When Ru1 Y1 Zn2 (100) (space group I4/mmm, tetragonal) (t_film = 6.0 Å) is calculated with DFT (PBEsol), the surface energy σ is 1.67 J m⁻².
We ran vdW-DF-cx on Ba4 F10 Sn1 (101) (space group I4/m, tetragonal) (t_film = 10.3 Å) (remark: doubtful: it includes the strain energy of another functional's geometry) and found that its surface energy σ is 0.86 J m⁻².
When As2 Ga1 In1 (100) (space group P-4m2, tetragonal) (t_film = 10.4 Å) is calculated with HSE06 hybrid DFT, the surface energy σ is 0.57 J m⁻².
When the (001) surface of Fe8Al2Si (space group C2/m) (15.8 Å film) is calculated with HSE06 hybrid DFT (remark: doubtful: it includes the strain energy of another functional's geometry), the surface energy σ is 1.79 J m⁻².
We ran HSE06 hybrid DFT on the (101) surface of NbMo4 (space group I4/m) (8.6 Å film) (remark: doubtful: it includes the strain energy of another functional's geometry) and found that its surface energy σ is 3.39 J m⁻².
When Cu4 Si2 Y3 (001) (space group C2/m, monoclinic) (t_film = 7.7 Å) is calculated with PET-OMAD-S (machine-learned potential), the surface energy σ is 1.17 J m⁻².
We ran MACE-MPA-0 (machine-learned potential) on Ag2 B1 Ga1 O4 (100) (space group I-4, tetragonal) (t_film = 7.3 Å) and found that its surface energy σ is 0.88 J m⁻².
When Ni3 Sb1 Sn2 (110) (space group Cmcm, orthorhombic) (t_film = 11.8 Å) is calculated with HSEsol (remark: doubtful: it includes the strain energy of another functional's geometry), the surface energy σ is 1.45 J m⁻².